At the r²SCAN level, LaAgZn2 (Pnma, orthorhombic) shows a field gradient Vzz (La) of 5.74 ×10²¹ V/m², a field gradient's asymmetry (La) of 0.84, a quadrupole coupling size (La) of 28.6 MHz, a highest NQR line (La) of 5.67 MHz, a field gradient Vzz (Ag) of -4.17 ×10²¹ V/m² and a field gradient's asymmetry (Ag) of 0.91.

According to r²SCAN, AgZrTeO6 (C2/c, monoclinic) has a formation energy of -1.65 eV per atom.

At the r²SCAN level, Ca2Pt6Sb (C2/m) shows a permittivity at 633 nm (ε1) of -5.8 and a permittivity at 633 nm (ε2) of 19.

According to r²SCAN, Sc4SeS4 (C2/m, monoclinic) has a nearest neighbours (Sc–S) of 2.51 Å and a nearest neighbours (Sc–Se) of 2.73 Å.

According to r²SCAN, La2Mg4RhCu (Amm2, orthorhombic) has an interband ε2 (3 eV) of 9.6 and an interband ε2 (5 eV) of 5.1.

According to r²SCAN, Cs5Ac2F12 (C2/m, monoclinic) has a mean Bader basin volume (Cs) of 36.6 Å³, a mean Bader basin volume (Ac) of 20.6 Å³ and a mean Bader basin volume (F) of 17.4 Å³.

At the r²SCAN level, In2O(TeO3)2 (C2/c, monoclinic) shows a hole mass (along b) of 1.9 m_e, a hole mass (at 7° from a) of 2.0 m_e and a hole mass (at 7° from the normal to the ab plane) of 3.3 m_e.

At the HSE level, Ca2FePdO6 (C2/m, monoclinic) shows a theoretical least direct gap of 0.41 eV.

At the r²SCAN level, Mg3NiRh2In3 (P-62m, hexagonal) shows a plasma frequency of 4.88 eV, a rms Fermi velocity of 6.47 ×10⁵ m/s, a resistivity times mean free path of 14.4 ×10⁻¹⁶ Ω m², a lowest plasma frequency of 3.87 eV, a highest plasma frequency of 5.31 eV and a resistivity times mean free path along best axis of 13.0 ×10⁻¹⁶ Ω m².

According to r²SCAN, Mg5CuIn4 (P4/mmm) has an absorption of a small sphere in water (400 to 700 nm) of 7.1 μm²/μm³ and an absorption of a small sphere in water (700 to 1350 nm) of 1.6 μm²/μm³.

According to r²SCAN, Ba2Mg6AgAl (R-3m, rhombohedral) has an electrons per atom (filled shells, Ba 5p) of 6.0, a band centre from the Fermi level (filled shells, Ba 5p) of -14.41 eV, an electrons per atom (filled shells, Ag 4d) of 9.9, a band centre from the Fermi level (filled shells, Ag 4d) of -5.59 eV, an electrons per atom (filled shells, Al 3p) of 3.9 and a band centre from the Fermi level (filled shells, Al 3p) of -1.83 eV.

At the r2SCAN+rVV10 level, Ho7FeI12 (R-3, rhombohedral) shows an effective density of valence states at 300 K of 8.5e+19 per cm³, a distance to the next valence band of its spin of 0.05 eV and a distance to the valence top of the other spin of 0.12 eV.

At the r²SCAN level, PdAu (Pmma, orthorhombic) shows a shear modulus of 39.1 GPa, a Young's modulus of 109 GPa, a Poisson ratio of 0.39, a density of 15.5 g/cm³, a hydrostatic bulk modulus of 166 GPa and a universal anisotropy index of 1.1.

According to r²SCAN, ZrTaGa (P4/nmm, tetragonal) has a quadrupole coupling size (Ta) of 677 MHz, a highest NQR line (Ta) of 145 MHz, a field gradient Vzz (Ga) of -3.30 ×10²¹ V/m², a field gradient's asymmetry (Ga) of 0.00, a quadrupole coupling size (Ga) of 13.7 MHz and a highest NQR line (Ga) of 6.83 MHz.

At the r2SCAN+rVV10 level, roubaultite (Cu2U3O8(CO3)2(OH)2·4H2O) shows a nearest neighbours (H–O) of 0.97 Å, a nearest neighbours (C–O) of 1.27 Å, a nearest neighbours (U–O) of 1.80 Å and a nearest neighbours (Cu–O) of 1.93 Å.

According to r2SCAN+U, Co2Sc2O7 (I41/a, tetragonal) has a bulk over shear modulus of 2.07, a longitudinal sound speed of 8.69 km/s, a transverse sound speed of 4.70 km/s, a mean sound speed of 5.25 km/s, a Debye temperature of 733 K and a minimum lattice thermal conductivity of 2.2 W/(m K).

According to r2SCAN+U shifted to the HSE06 gap, RbNiCrF6 (P312, trigonal) has a refractive index at 589 nm (across c) of 1.46 and a refractive index at 589 nm (along c) of 1.44.

At the r2SCAN + SOC level, VPN3 (Amm2, orthorhombic) shows a spin magnetisation of 0.17 T.

According to r²SCAN, Sc3ZrIr4 (R-3m, rhombohedral) has a permittivity at 633 nm (ε1) of -5.7 and a permittivity at 633 nm (ε2) of 13.

According to r²SCAN, Ni8ZnP2 (P-1, triclinic) has an elastic constant (C44) of 73.3 GPa, an elastic constant (C55) of 60.1 GPa, an elastic constant (C66) of 49.6 GPa, an elastic constant (C14) of -11.4 GPa, an elastic constant (C15) of -11.6 GPa and an elastic constant (C16) of 10.5 GPa.

At the r2SCAN shifted to the HSE06 gap level, KNa2CrH6 (P21/c, monoclinic) shows a refractive index at long wavelengths of 1.74, an electronic permittivity of 3.04, a refractive index at 589 nm of 1.79, a birefringence at long wavelengths of 0.002, a birefringence at 589 nm of 0.002 and a Abbe number of 21.

At the r2SCAN+rVV10 level, Y10NiSb5 (Pmc21) shows a states at the Fermi level of 0.57 per eV per atom.

According to r2SCAN+U shifted to the HSE06 gap, TlNi3O6 (C2/m, monoclinic) has a refractive index at 589 nm (nearly perpendicular to the ab plane) of 3.12, a refractive index at 589 nm (along b) of 3.79 and a refractive index at 589 nm (at 6° from a) of 3.86.

At the r²SCAN level, BaIr2Ga2 (Fddd) shows a permittivity at 633 nm (ε1) of 5.1 and a permittivity at 633 nm (ε2) of 17.

At the r²SCAN level, Pd2Ag2AuIn2 (C2/m) shows an absorption of a small sphere in water (400 to 700 nm) of 23 μm²/μm³ and an absorption of a small sphere in water (700 to 1350 nm) of 3.0 μm²/μm³.

At the r²SCAN level, LaNiAl6 (P4/mmm, tetragonal) shows an interband ε2 (3 eV) of 20 and an interband ε2 (5 eV) of 6.3.

According to r²SCAN, Ce2HfTiN5 (Cmc21, orthorhombic) has a states at Fermi level with spin-orbit coupling of 0.52 per eV per atom.

According to r2SCAN+U, RbCaPuBr6 (P-31c, trigonal) has an energy above hull of 7 meV/atom and a density of 3.89 g/cm³.

At the r²SCAN level, Cu3Si (Pm-3n, cubic) shows a states at the Fermi level per eV per atom of its element (Cu 3d) of 0.15 and a states at the Fermi level per eV per atom of its element (Si 3p) of 0.69.

At the r2SCAN+rVV10 level, Y4SiTe2Se (P2/m) shows a states at the Fermi level of 0.36 per eV per atom.

According to r2SCAN+rVV10, K2LaPaTe4 (P2/m) has a states at the Fermi level per eV per atom of its element (La 5d) of 0.31, a states at the Fermi level per eV per atom of its element (La 4f) of 0.045, a states at the Fermi level per eV per atom of its element (Pa 6d) of 0.45, a states at the Fermi level per eV per atom of its element (Pa 5f) of 1.10, a states at the Fermi level per eV per atom of its element (Te 5s) of 0.002 and a states at the Fermi level per eV per atom of its element (Te 5p) of 0.038.

At the r²SCAN level, Ba2Pd6InSb (R-3m, rhombohedral) shows a plasma frequency of 1.30 eV, a rms Fermi velocity of 2.71 ×10⁵ m/s, a resistivity times mean free path of 107 ×10⁻¹⁶ Ω m², a lowest plasma frequency of 0.98 eV, a highest plasma frequency of 1.44 eV and a resistivity times mean free path along best axis of 95.2 ×10⁻¹⁶ Ω m².